We ran r²SCAN on H_i in a-In-Si-O (In:Si = 5:1) (charge +1, as a hydroxyl whose O is bonded to In at 2.19 Å, In at 2.24 Å, In at 2.38 Å, with the next O 2.17 Å from H) (remark: a learned potential made the glass; this method's wavenumbers just missed their lab check) and found that its harmonic O-H stretch wavenumber is 3512 cm-1, its O-H bond length is 0.979 Å and its Bader charge of H is 0.60 e.
We ran r²SCAN on diffusion of the O self-interstitial along the (210) twin boundary in monoclinic HfO2 (charge -2) (remark: this method missed its lab check; no finite-size charge correction; the two grains differ in potential) and found that its migration barrier (along [001]) is 1.11 eV, its migration barrier (in the plane, perpendicular to [001]) is 1.86 eV and its migration barrier in the easiest direction minus the bulk's is 0.89 eV.
When aluminum-site silicon complexed with aluminum-site lanthanum in alpha-Al2O3 (space group No. 167) (charge 0, spin 1/2, about C1 symmetry, nucleus: Si with 3 O at 1.69 to 1.72 Å, part of the defect and with the most spin) is calculated with r²SCAN on HSE06 geometries (remark: this charge is never the stable one; the isotropic part lacks core polarization), the isotropic ²⁹Si hyperfine coupling a is -2097 MHz and the axial ²⁹Si hyperfine coupling b (A∥ = a + 2b) is -50.2 MHz.
We ran r²SCAN+rVV10 on a cubic MgO (100) slab model (rock salt, Fm-3m, 7 cation layers, no substrate) (3×3 cell, bare, doped with 1 Sr for Mg per 79 Å² cell, dopants in the second cation layer) (remark: not checked against measurements) and found that its mean change on doping in the bond vectors of cation layer 7 (counted from the face near the dopants) is 0.00 Å.
We ran DD-r²SCAN on gold at a substitutional site in C (space group No. 227) (net spin 1 μB at charge +2 and 2 μB at charge +1) (remark: the spin is unsure; such values missed their lab check) and found that its relaxation energy (charge +2, from the geometry of charge +1) is 0.21 eV, its Huang Rhys factor (charge +2, from the geometry of charge +1) is 6.9, its effective phonon energy (charge +2, along the +2/+1 configuration coordinate) is 30 meV, its relaxation energy (charge +1, from the geometry of charge +2) is 0.19 eV, its Huang Rhys factor (charge +1, from the geometry of charge +2) is 6.4 and its effective phonon energy (charge +1, along the +2/+1 configuration coordinate) is 30 meV.
We ran r²SCAN on (131) twin-boundary diffusion of interstitial H in C54 TiSi2 (with a the shortest axis and c the longest) (remark: not checked against measurements) and found that its segregation energy from the same defect in bulk TiSi2 (negative if bound) is -0.27 eV.
When nitrogen-site phosphorus complexed with gallium-site iron in GaN (charge 0, spin 5/2, about C3v symmetry, nucleus: Ga with 4 N at 1.94 to 1.96 Å, 3.22 Å from the atom with the most spin, mean of 6 alike) is calculated with DD-PBE0 on HSE06 geometries (remark: the isotropic part lacks core polarization), the isotropic ⁶⁹Ga hyperfine coupling a is 8.20 MHz and the axial ⁶⁹Ga hyperfine coupling b (A∥ = a + 2b) is 1.02 MHz.
We ran harmonic transition-state theory on rev-vdW-DF2 on the reaction cyclo[CH2CH2CH2CH2CH2CH2CH2CH]* → cyclo[CH2CH2CH2CH2CH2CH2CHCH]* + H* on Pt(111) (remark: this method missed its lab check on barriers) and found that its log10 of the forward rate constant in s⁻¹ (200 °C) is 8.1, its log10 of the forward rate constant in s⁻¹ (300 °C) is 9.1, its log10 of the forward rate constant in s⁻¹ (400 °C) is 9.7 and its log10 of the backward rate constant in s⁻¹ (300 °C, per site at unit coverages) is 4.5.
We ran r²SCAN with HSE06 band edges on boron-site bismuth in c-BN (remark: not converged with the cell's size; an unsure finite-size correction; such peaks were too low in GaN) and found that its emission peak if radiative (electron capture at charge +2) is 2.55 eV.
We ran r²SCAN-D4/SMD//B3LYP-D4 on the aqueous NH3-assisted hydrolysis of the Si-O bond of Si(OH)2-O in the ring Si(OH)2O(SiH2O)3 (a cluster model of SiO2) (3 further explicit waters, etchant at 1 mol/L, associative path) (remark: this method missed its lab check) and found that its Gibbs energy barrier at 25 °C (largest rise from the reactants or any minimum reached first) is 54.2 kJ/mol and its log10 of the Eyring rate per bond in s⁻¹ (25 °C, 1 mol/L of etchant) is 3.3.
We ran DD-PBE0 on HSE06 geometries on aluminum-site germanium complexed with aluminum-site calcium in AlN (charge +1, spin 1/2, about C1 symmetry, nucleus: Al with 4 N at 1.86 to 1.90 Å, 1.9 Å from the atom with the most spin, the lower in isotropic coupling's size of 2 such) and found that its quadrupole coupling eQVzz/h of ²⁷Al is 6.42 MHz and its net spin on the atom (in its Voronoi cell) is -0.004 electrons.
When the band of the umbrella of CH3 bonded to Si (3 modes per cell) at the reacting site before the step O-SiMe3* + Al2Me6 → O-Al2Me5* + SiMe4 (earlier: SiMe3(NMe2) binds at O-H and loses NMe2 as HNMe2) on hydroxylated (101) face of α-cristobalite SiO2 with 4.9 OH nm⁻² present as single silanols (1.6 nm² cell) is calculated with GGA-PBEsol (remark: not checked against measurements; rough, from few k-points), the infrared intensity (per cell, summed over both in-plane directions) is 99 km/mol.